Simulation summary

At the r2SCAN+rVV10 level, Y- and Ta-codoped o-Hf$_{0.5}$Zr$_{0.5}$O$_{2}$ (Pca2₁), Y at 6.25% and Ta at 6.25% of the cation sublattice (Hf$_{14}$Zr$_{14}$Y$_{2}$Ta$_{2}$O$_{64}$ SQS (one configuration), (001) film strained biaxially by +2%, collective polarization reversal with role reversal of polar and spacer layers) (remark: this method missed its lab check; the path passes a structure below both polar states; real films switch at far lower fields) shows an intrinsic coercive field from the maximum slope of the switching path, forward of 25.6 MV/cm and a theoretical intrinsic coercivity from the steepest slope of the polarization-reversal path, backward of 23.2 MV/cm.
At the PBEsol level, Pca2₁ HfO$_{2}$ with 12.5% Tb on cation sites, compensated by vacancies on 3.12% of O sites (zero stress, single Hf$_{28}$Tb$_{4}$O$_{62}$ SQS, homogeneous polarization switching via the tetragonal phase) (remark: the same calculation in r2SCAN+rVV10 missed its lab check; real films switch at far lower fields) shows an intrinsic coercive field from the maximum slope of the switching path, forward of 9.0 MV/cm and a theoretical intrinsic coercivity from the steepest slope of the polarization-reversal path, backward of 2.3 MV/cm.
At the LDA level, polar orthorhombic (Pca21) HfO2 with Ca on 6.25% of the cation sites and compensating vacancies on 3.12% of the O sites ((001) film at 0% biaxial strain, one quasi-random Hf30Ca2O62 cell, uniform polarization reversal with oxygen crossing the cation planes, through Pbcm) (remark: the same calculation in r2SCAN+rVV10 missed its lab check; real films switch at far lower fields) shows an intrinsic coercive field from the maximum slope of the switching path, forward of 19.9 MV/cm and a theoretical intrinsic coercivity from the steepest slope of the polarization-reversal path, backward of 19.8 MV/cm.
According to r2SCAN+rVV10, Y- and W-codoped o-ZrO$_{2}$ (Pca2₁), Y at 12.5% and W at 6.25% of the cation sublattice (σ = 0, one Zr$_{26}$Y$_{4}$W$_{2}$O$_{64}$ SQS supercell, coherent polarization reversal with polar/spacer layer exchange) (remark: this method missed its lab check; real films switch at far lower fields) has an intrinsic coercive field from the maximum slope of the switching path, forward of 7.9 MV/cm and a theoretical intrinsic coercivity from the steepest slope of the polarization-reversal path, backward of 7.7 MV/cm.
According to r2SCAN+rVV10, V/N co-substituted polar orthorhombic ZrO$_{2}$, V at 6.25% of the cation sublattice and N at 3.12% of the anion sublattice (cell relaxed to zero stress, single Zr$_{30}$V$_{2}$O$_{62}$N$_{2}$ SQS, all units switched together through Pbcm, oxygen penetrating the cation planes) (remark: this method missed its lab check; real films switch at far lower fields) has an intrinsic coercive field from the maximum slope of the switching path, forward of 12.7 MV/cm and a theoretical intrinsic coercivity from the steepest slope of the polarization-reversal path, backward of 12.7 MV/cm.
According to r2SCAN+rVV10, polar orthorhombic (Pca21) ZrO2 with Mg on 3.12% of the cation sites and Ta on 6.25% of the cation sites (stress-free, one quasi-random Zr29Ta2MgO64 cell, uniform polarization reversal with the polar and spacer layers swapping roles) (remark: this method missed its lab check; another path to the same state is lower; real films switch at far lower fields) has an intrinsic coercive field from the maximum slope of the switching path, forward of 12.5 MV/cm and a theoretical intrinsic coercivity from the steepest slope of the polarization-reversal path, backward of 13.4 MV/cm.
According to r2SCAN, wurtzite AlN with Zn on 8.33% of the cation sites and Zr on 8.33% of the cation sites ((0001) film at -1% biaxial strain, one quasi-random Al40Zn4Zr4N48 cell, uniform polarization reversal through the layered hexagonal structure) (remark: the same calculation in r2SCAN+rVV10 missed its lab check; real films switch at far lower fields) has an intrinsic coercive field from the maximum slope of the switching path, forward of 35.4 MV/cm and a theoretical intrinsic coercivity from the steepest slope of the polarization-reversal path, backward of 35.6 MV/cm.
According to r2SCAN+rVV10, polar orthorhombic (Pca21) HfO2 with Si on 6.25% of the cation sites and Ti on 6.25% of the cation sites (stress-free, one quasi-random Hf28Si2Ti2O64 cell, uniform polarization reversal through the tetragonal structure) (remark: this method missed its lab check; the polar phase is strongly distorted; the tetragonal structure is distorted; real films switch at far lower fields) has an intrinsic coercive field from the maximum slope of the switching path, forward of 13.3 MV/cm and a theoretical intrinsic coercivity from the steepest slope of the polarization-reversal path, backward of 12.3 MV/cm.